Simulation summary

With r²SCAN+rVV10, we obtain for one adsorbed Cu atom at an A-type step (square microfacet) of Cu(111) with an alternating Cu–Ru step edge (remark: this method missed its lab check on barriers; the added element's arrangement is assumed) an upper-terrace surface diffusion activation energy, hop mechanism of 0.098 eV, a diffusion barrier for hopping along the lower step edge of 0.361 eV, a step-edge crossing barrier for a downward hop, referenced to the adatom at the upper edge of 0.446 eV, an E$_{ES}$ (hopping), descent saddle relative to terrace saddle of 0.281 eV, a step-descent barrier by exchange, from the upper step edge of 0.064 eV and an Ehrlich–Schwoebel barrier for exchange (step-descent saddle energy minus terrace saddle energy) of -0.102 eV.